Calculated properties

- a-InGaZnO (In:Ga:Zn = 4:2:3), In atom (bonded to 4 O; to 5 O without the defect; 2.93 Å from the defect) at an O vacancy holding one H (charge +1; as H on metal; the missing O was bonded to 2 In and 1 Ga; nearest metals Ga at 1.6 Å, In at 2.1 Å, In at 2.9 Å, In at 3.1 Å and Ga at 3.2 Å): r2SCAN meta-GGA (remark: not checked against measurements; a learned potential made the glass; without the cell's charged background, about 0.2 eV higher per unit of positive charge; with the core hole its sign may differ) In 1s binding energy shift without final-state effects, relative to the In average in the defect-free film 0.24 eV, initial-state In 1s core-level binding energy shift relative to the same atom in the defect-free structure 0.02 eV